Crystal	Symmetry	Case	Theory	Result
CaHgGe	P4/nmm, No. 129	-	DFT (LDA)	density of states N(E) averaged over approximately EF ± 0.2 eV 0.287 states/eV per atom; energy relative to the P63/mmc phase 58.38 meV atom⁻¹
Ti₂Nb₃Co₅	P4/mmm, No. 123	-	PBEsol+SOC	density of states N(E) averaged over approximately EF ± 0.2 eV 0.872 states/eV per atom
Pr₂O₃	P3̄m1, No. 164	(112̄0) biaxial strain, ε = -1.2%	DFT-PBEsol	density of states N(E) averaged over approximately EF ± 0.2 eV 2.230 states/eV per atom; electron spin polarization in an energy window around EF 100 %; largest local spin magnetic moment μ_spin 1.856 Bohr magnetons; strain energy per atom 2.348 meV atom⁻¹; half-trace of the in-plane stress tensor (compression negative) -2.157 GPa
cubic Laves phase UAl₂	-	+3% strain along [001], no Poisson relaxation	DFT-PBEsol	density of states N(E) averaged over approximately EF ± 0.2 eV 1.843 states/eV per atom; electron spin polarization in an energy window around EF 41.15 %; largest local spin magnetic moment μ_spin 2.071 Bohr magnetons; strain energy per atom 9.996 meV atom⁻¹; uniaxial stress (tension positive) 5.527 GPa
ZrTeS₂	Pm, No. 6	-	r2SCAN+rVV10	density of states N(E) averaged over approximately EF ± 0.2 eV 0.040 states/eV per atom
Ta₅Sb	Cmmm, No. 65	-	hybrid DFT (HSE06)	density of states N(E) averaged over approximately EF ± 0.2 eV 0.515 states/eV per atom
Mn₆ZnGe	P6̄m2, No. 187	-	DFT (r2SCAN)	density of states N(E) averaged over approximately EF ± 0.2 eV 0.947 states/eV per atom; electron spin polarization in an energy window around EF -19.04 %; largest local spin magnetic moment μ_spin 2.067 Bohr magnetons
Hf₂TiSe₆	C2/m, No. 12	-1% strain applied along the [010] axis	BEEF-vdW	density of states N(E) averaged over approximately EF ± 0.2 eV 0.114 states/eV per atom